* amorphous InGaZnO4 with a surface OH density of 6.9 nm⁻², band of the antisymmetric Mo-O stretch of O bonded to Mo (one mode per cell) at the reacting site after the step O-H* + MoO2Cl2 → O-MoO2Cl* + HCl, 1.2 nm² per periodic cell: r2SCAN+rVV10 (remark: not checked against measurements; one small patch, and a learned potential made the glass; the product may have lower forms) infrared intensity (per cell, field normal to the surface) 37 km/mol
* surface reaction Mo(CO)2* → Mo(CO)* + CO* on tetragonal MoSi2(110) (Mo/Si termination): optB88-vdW//rev-vdW-DF2 (remark: the same calculation in rev-vdW-DF2 missed its lab check) activation barrier from the adsorbed reactant 0.63 eV
* gas-phase insertion MoHCp(CO)3 + SiF2 → Mo(SiHF2)Cp(CO)3: transition-state theory with Eckart tunneling on ωB97M-V//ωB97X-D3(BJ) (remark: this method missed its lab check on rates; part of the path wasn't followed, so the barrier may be higher; may be far slower at low pressure) log10 of the reaction probability per collision (100 °C, high-pressure limit) -20.1, log10 of the reaction probability per collision (200 °C, high-pressure limit) -17.0, log10 of the reaction probability per collision (300 °C, high-pressure limit) -14.9, log10 of the reaction probability per collision (400 °C, high-pressure limit) -13.4
* O substituting for N at the Σ7 (21-30) twin boundary in WC-type TaN, one solute atom per 0.90 nm²: PBEsol (remark: not checked against measurements) segregation energy from a substitutional site in bulk TaN (negative if bound) (most stable site) -1.25 eV
* elementary step Si2H6* → 2 SiH3* on a tetragonal WSi2(112) slab with Si termination and 12.9 O/nm² preadsorbed, slab cell with a surface area of 1.24 nm²: rev-vdW-DF2 (remark: this method missed its lab check on clean surfaces' barriers; the surface itself rearranges; may include a further rebuilding of the surface; only an estimate, as no saddle converged) activation barrier from the adsorbed reactant 3.05 eV, reverse activation barrier from the separately adsorbed products 2.97 eV, energy of the transition state relative to the gas-phase reactant 2.44 eV
* transport of a substitutional Cl atom with an accompanying vacancy on the Al sublattice along the Σ3 (112)[1-10] symmetric tilt grain boundary of CsCl-prototype IrAl: RPBE (remark: not checked against measurements) segregation energy from the same defect in bulk IrAl (negative if bound) -0.25 eV
* Cl/Si0.5Ge0.5(100)-(2×1) at a coverage of 1 Cl per dimer atom, one impact of a neutral 50 eV Ar atom, incident along the surface normal, aim point 0.1 Å from the topmost Si, trajectory 0.64 Å from Cl (1.9 Å above the top) and 0.10 Å from a top Si, T = 0 K, depth measured down from the topmost host atom (negative above): r2SCAN molecular dynamics (remark: one trajectory, not a mean) gain in potential energy (at 0.8 fs) -0.01 eV, gain in potential energy (at 5 fs) 0.07 eV, gain in potential energy (at 9.2 fs) 1.01 eV, gain in potential energy (at 13.5 fs) 6.82 eV, gain in potential energy (at 18.5 fs) 20.65 eV, gain in potential energy (at 26 fs) 7.42 eV
* w-aluminum nitride, Ti atom occupying an Al lattice site next to an O atom occupying a N lattice site, charge +1, spin 1/2, about Cs symmetry, nucleus: Al with 4 N at 1.88 to 1.89 Å, 3.23 Å from the atom with the most spin: DD-PBE0 on HSE06 geometries quadrupole coupling eQVzz/h of ²⁷Al -1.49 MHz, net spin on the atom (in its Voronoi cell) 0.008 electrons